First-principles data

[r2SCAN] RuIrPd (P3m1), (11-20) surface, 5.4 Å film: mean nearest-neighbor separation = 2.569 angstrom, film thickness t from the outermost nuclear positions = 4.200 angstrom, separation of the closest pair of atoms = 2.507 angstrom
[r2SCAN] HfTaNb (100) surface (I4mm, tetragonal), film 5.0 angstroms in thickness: mean nearest-neighbor separation = 2.762 angstrom, film thickness t from the outermost nuclear positions = 3.239 angstrom, separation of the closest pair of atoms = 2.695 angstrom
[PBEsol] Zr4GeC2As, (11-20) film, approx. thickness 8 Å, Ti instead of the outermost Zr: mean nearest-neighbor separation = 2.271 angstrom, thickness excluding van der Waals radii = 7.019 angstrom, minimum distance d_min from a substitution site to any atom in the rest of the slab = 2.070 angstrom
[r2SCAN] ordered Hf0.25Zr0.75N (110) surface (P4/mmm, tetragonal), film 6.8 angstroms in thickness: mean nearest-neighbor separation = 2.214 angstrom, film thickness t from the outermost nuclear positions = 4.777 angstrom, separation of the closest pair of atoms = 2.130 angstrom
[r2SCAN] Ta4Nb (I4/m), (001) surface, 11.5 Å film: mean nearest-neighbor separation = 2.784 angstrom, film thickness t from the outermost nuclear positions = 9.737 angstrom, separation of the closest pair of atoms = 2.718 angstrom
[r2SCAN] HfNi6Si6 (P6/mmm), (10-11) surface, 3.7 Å film: mean nearest-neighbor separation = 2.332 angstrom, film thickness t from the outermost nuclear positions = 2.432 angstrom, separation of the closest pair of atoms = 2.297 angstrom
[r2SCAN] TaW2Mo8 (110) surface (C2/m, monoclinic), film 4.1 angstroms in thickness: mean nearest-neighbor separation = 2.453 angstrom, film thickness t from the outermost nuclear positions = 3.149 angstrom, separation of the closest pair of atoms = 2.375 angstrom
[r2SCAN] La2AuGe (P4/mmm), (110) surface, 7.7 Å film: mean nearest-neighbor separation = 3.114 angstrom, film thickness t from the outermost nuclear positions = 5.776 angstrom, separation of the closest pair of atoms = 3.062 angstrom
[HSE06] In2GaP2As (Cm), (010) surface, 4.1 Å film: mean nearest-neighbor separation = 2.392 angstrom, film thickness t from the outermost nuclear positions = 2.733 angstrom, separation of the closest pair of atoms = 2.291 angstrom
[HSE06] K2PtCl6-type K2TiCl6 (111) surface, film 11.2 angstroms in thickness: mean nearest-neighbor separation = 2.561 angstrom, film thickness t from the outermost nuclear positions = 8.478 angstrom, separation of the closest pair of atoms = 2.313 angstrom
[r2SCAN] In2Se5 (I4/m), (100) surface, 7.3 Å film: mean nearest-neighbor separation = 2.500 angstrom, film thickness t from the outermost nuclear positions = 6.969 angstrom, separation of the closest pair of atoms = 2.369 angstrom
[r2SCAN] Ga2Al2N3P (R3m), (11-20) surface, 8.2 Å film: mean nearest-neighbor separation = 1.929 angstrom, film thickness t from the outermost nuclear positions = 8.129 angstrom, separation of the closest pair of atoms = 1.801 angstrom
[PBEsol] Fe3B (010) surface (Pnma, orthorhombic), film 13.0 angstroms in thickness: mean nearest-neighbor separation = 2.039 angstrom, film thickness t from the outermost nuclear positions = 12.20 angstrom, separation of the closest pair of atoms = 2.014 angstrom
[r2SCAN] Nb2Fe (I4/mmm), (100) surface, 7.8 Å film: mean nearest-neighbor separation = 2.623 angstrom, film thickness t from the outermost nuclear positions = 6.161 angstrom, separation of the closest pair of atoms = 2.592 angstrom
[PBEsol] SmFeO3 (100) surface (Pnma, orthorhombic), film 10.6 angstroms in thickness (remark: doubtful): mean nearest-neighbor separation = 1.964 angstrom, film thickness t from the outermost nuclear positions = 9.900 angstrom, separation of the closest pair of atoms = 1.787 angstrom
[HSE06] ZnWO4 (010) surface (P21/c, monoclinic), film 9.3 angstroms in thickness: mean nearest-neighbor separation = 1.822 angstrom, film thickness t from the outermost nuclear positions = 9.653 angstrom, separation of the closest pair of atoms = 1.750 angstrom
[r2SCAN] CaPd2GaGe (100) surface (P4/nmm, tetragonal), film 6.2 angstroms in thickness: mean nearest-neighbor separation = 2.599 angstrom, film thickness t from the outermost nuclear positions = 4.450 angstrom, separation of the closest pair of atoms = 2.420 angstrom
[HSE06] LuAgTe2 (001) surface (P-421m, tetragonal), film 9.2 angstroms in thickness: mean nearest-neighbor separation = 2.890 angstrom, film thickness t from the outermost nuclear positions = 7.463 angstrom, separation of the closest pair of atoms = 2.864 angstrom
[HSE06] LiFeAl2O6 (010) surface (C2/m, monoclinic), film 8.4 angstroms in thickness (remark: not the ground state): mean nearest-neighbor separation = 1.830 angstrom, film thickness t from the outermost nuclear positions = 6.930 angstrom, separation of the closest pair of atoms = 1.756 angstrom
[r2SCAN] PtAg2 (001) surface (P2/m, monoclinic), film 12.3 angstroms in thickness: mean nearest-neighbor separation = 2.758 angstrom, film thickness t from the outermost nuclear positions = 11.44 angstrom, separation of the closest pair of atoms = 2.731 angstrom
[r2SCAN] Ti2NbC (010) surface (C2/m, monoclinic), film 10.6 angstroms in thickness: mean nearest-neighbor separation = 2.239 angstrom, film thickness t from the outermost nuclear positions = 9.198 angstrom, separation of the closest pair of atoms = 2.001 angstrom
[r2SCAN] IrZnGa (10-10) surface (P-62m, hexagonal), film 8.2 angstroms in thickness: mean nearest-neighbor separation = 2.542 angstrom, film thickness t from the outermost nuclear positions = 6.195 angstrom, separation of the closest pair of atoms = 2.477 angstrom
[HSE06] trirutile ZnTa2O6 (001) surface, film 4.6 angstroms in thickness: mean nearest-neighbor separation = 1.857 angstrom, film thickness t from the outermost nuclear positions = 4.334 angstrom, separation of the closest pair of atoms = 1.788 angstrom
[r2SCAN] CaIr2B2 (010) surface (Fddd, orthorhombic), film 9.2 angstroms in thickness: mean nearest-neighbor separation = 2.201 angstrom, film thickness t from the outermost nuclear positions = 7.740 angstrom, separation of the closest pair of atoms = 1.969 angstrom
[r2SCAN] YAg2Al (110) surface (Fm-3m, cubic), film 4.8 angstroms in thickness: mean nearest-neighbor separation = 2.787 angstrom, film thickness t from the outermost nuclear positions = 2.770 angstrom, separation of the closest pair of atoms = 2.739 angstrom
[r2SCAN] Sc2CuGa3 (11-20) surface (P3m1, trigonal), film 8.4 angstroms in thickness: mean nearest-neighbor separation = 2.583 angstrom, film thickness t from the outermost nuclear positions = 6.834 angstrom, separation of the closest pair of atoms = 2.443 angstrom
[r2SCAN] In3BAs2Sb2 (010) surface (Cm, monoclinic), film 8.4 angstroms in thickness: mean nearest-neighbor separation = 2.395 angstrom, film thickness t from the outermost nuclear positions = 7.108 angstrom, separation of the closest pair of atoms = 2.009 angstrom
[HSE06] LiSrP (P63/mmc), (11-20) surface, 4.3 Å film: mean nearest-neighbor separation = 2.569 angstrom, film thickness t from the outermost nuclear positions = 2.604 angstrom, separation of the closest pair of atoms = 2.354 angstrom
[r2SCAN] In2GeSTe2 (I4mm), (110) surface, 5.9 Å film: mean nearest-neighbor separation = 2.694 angstrom, film thickness t from the outermost nuclear positions = 3.593 angstrom, separation of the closest pair of atoms = 2.435 angstrom
[HSE06] Ba2CrO3F (100) surface (P4/nmm, tetragonal), film 3.9 angstroms in thickness: mean nearest-neighbor separation = 2.174 angstrom, film thickness t from the outermost nuclear positions = 2.066 angstrom, separation of the closest pair of atoms = 1.825 angstrom
[PBEsol] AuAsTe (001) surface (C2/m, monoclinic), film 11.8 angstroms in thickness: mean nearest-neighbor separation = 2.532 angstrom, film thickness t from the outermost nuclear positions = 10.53 angstrom, separation of the closest pair of atoms = 2.447 angstrom
[HSE06] BaTeO4 (P21/c), (001) surface, 13.5 Å film: mean nearest-neighbor separation = 2.009 angstrom, film thickness t from the outermost nuclear positions = 11.44 angstrom, separation of the closest pair of atoms = 1.828 angstrom